Q: What does r²SCAN give for LiMgAl (Fddd)?
A: The D_calc is 1.56 g/cc, the cohesive energy (E_coh) is 2.31 eV/atom and the total density of states (TDOS) at E_F is 0.271 per eV per atom.

Q: What does HSE give for Sc₂HfO₅ (C2/c)?
A: The calculated bandgap is 5.83 eV.

Task: estimate the r²SCAN result for Ru₇RhGe₁₂ (P-4).
Answer: formation energy from the elements -0.31 eV/atom

Q: What does the study of adsorption in HSE06+D4 (starting from r²SCAN's structures) give for the (121) surface plane of Pd₄Pb (I4/m)?
A: The H adsorption energy (HSE06+D4) is -0.83 eV, the S adsorption energy (HSE06+D4) is -1.47 eV and the E_ads(H) − E_ads(S) (HSE06+D4) is 0.63 eV.